First-principles data

## Sr-Mg-Cu-Sn compound SrMg2Cu2Sn2 (space group R-3m, #166)
r²SCAN results
mean Bader charge (Sr): 1.39 e
mean Bader charge (Mg): 1.52 e
mean Bader charge (Cu): -0.70 e
mean Bader charge (Sn): -1.52 e

## MgRuIn2 (space group Cmcm)
r²SCAN results
mean Bader charge (Mg): 1.54 e
mean Bader charge (Ru): -1.44 e
mean Bader charge (In): -0.05 e

## CdMg2TeSe2 (space group Cmc21, #36)
r2SCAN+rVV10 results
mean Bader charge (Mg): 1.64 e
mean Bader charge (Cd): 0.73 e
mean Bader charge (Te): -1.10 e
mean Bader charge (Se): -1.45 e

## CaMg4Ge2 (calcium magnesium germanide) (space group P42/mnm, #136)
r²SCAN results
mean Bader charge (Ca): 1.40 e
mean Bader charge (Ge): -3.02 e

## YPd5P (yttrium palladium phosphide) (space group P4/mmm, #123)
r²SCAN results
mean Bader charge (Y): 1.75 e
mean Bader charge (Pd): -0.35 e
mean Bader charge (P): -0.01 e

## Cr-Mn-Ir-Al compound CrMnIrAl (space group F-43m, #216)
r²SCAN results
mean Bader charge (Cr): 0.43 e
mean Bader charge (Mn): 0.60 e
mean Bader charge (Ir): -2.85 e
mean Bader charge (Al): 1.82 e

## Sc-Ti-Ru-Ir compound ScTiRuIr (space group F-43m, #216)
r²SCAN results
mean Bader charge (Sc): 1.57 e
mean Bader charge (Ti): 1.51 e
mean Bader charge (Ru): -1.14 e
mean Bader charge (Ir): -1.95 e

## Li6Zr2O7 (lithium zirconium oxide) (space group C2/c, #15)
r²SCAN results
mean Bader charge (Li): 0.89 e
mean Bader charge (Zr): 2.62 e
mean Bader charge (O): -1.51 e

## Rh3Pt2B2 (rhodium platinum boride) (space group C2/m, #12)
r²SCAN results
mean Bader charge (Rh): -0.03 e
mean Bader charge (Pt): -0.28 e
mean Bader charge (B): 0.33 e

## Ca-Au-In-Al compound CaAu2InAl (space group P4/nmm, #129)
r²SCAN results
mean Bader charge (Ca): 1.47 e
mean Bader charge (Au): -1.75 e
mean Bader charge (In): 0.28 e
mean Bader charge (Al): 1.76 e

## Gd3ScO (gadolinium scandium oxide) (space group Pm-3m, #221)
r²SCAN results
mean Bader charge (Gd): 0.45 e
mean Bader charge (Sc): 0.16 e
mean Bader charge (O): -1.50 e

## YScO2 (yttrium scandium oxide) (space group R-3m, #166)
r²SCAN results
mean Bader charge (Y): 2.18 e
mean Bader charge (Sc): 0.82 e
mean Bader charge (O): -1.50 e

## BiLiP2O7 (space group P21, #4)
r²SCAN results
mean Bader charge (Li): 0.91 e
mean Bader charge (Bi): 2.15 e
mean Bader charge (P): 3.87 e
mean Bader charge (O): -1.54 e

## Ta-Sn compound Ta3Sn (space group P4/mmm, #123)
r²SCAN results
mean Bader charge (Ta): 0.26 e
mean Bader charge (Sn): -0.78 e

## Ba2Cu4InGe3 (space group P-4m2)
r²SCAN results
mean Bader charge (Ba): 1.22 e
mean Bader charge (Cu): -0.24 e
mean Bader charge (In): 0.10 e
mean Bader charge (Ge): -0.53 e

## Sr-Mg-Zn-Al compound SrMgZnAl2 (space group Imm2, #44)
r²SCAN results
mean Bader charge (Sr): 1.33 e
mean Bader charge (Mg): 1.40 e
mean Bader charge (Zn): -1.54 e
mean Bader charge (Al): -0.60 e

## rubidium (space group I4/mmm, #139)
r²SCAN results
mean Bader charge (Rb): 0.00 e

## YAg3Al (space group P21/m)
r²SCAN results
mean Bader charge (Y): 1.71 e
mean Bader charge (Ag): -0.90 e
mean Bader charge (Al): 0.99 e

## Y-Pd-Au-In compound Y3Pd2AuIn3 (space group P-62m, #189)
r²SCAN results
mean Bader charge (Y): 1.69 e
mean Bader charge (Pd): -1.54 e
mean Bader charge (Au): -1.37 e
mean Bader charge (In): -0.21 e

## C2H9NO6P2 (space group P-1, #2)
r2SCAN+rVV10 results
mean Bader charge (C): -0.45 e
mean Bader charge (H): 0.42 e
mean Bader charge (P): 3.66 e
mean Bader charge (O): -1.51 e
mean Bader charge (N): -1.12 e

## Ca2PdAg (space group P4/mmm)
r²SCAN results
mean Bader charge (Ca): 1.34 e
mean Bader charge (Pd): -1.51 e
mean Bader charge (Ag): -1.16 e

## Ti-Pt-Cu compound TiPt6Cu5 (space group Cmmm, #65)
r²SCAN results
mean Bader charge (Ti): 1.68 e
mean Bader charge (Pt): -0.57 e
mean Bader charge (Cu): 0.35 e

## AlFeCu2Sr2O7 (space group Ima2, #46)
r2SCAN+U results
mean Bader charge (Sr): 1.61 e
mean Bader charge (Cu): 1.11 e
mean Bader charge (Fe): 1.73 e
mean Bader charge (Al): 2.56 e
mean Bader charge (O): -1.39 e

## Rh2SiSb (space group Pmc21, #26)
r²SCAN results
mean Bader charge (Rh): -0.68 e
mean Bader charge (Si): 0.80 e
mean Bader charge (Sb): 0.55 e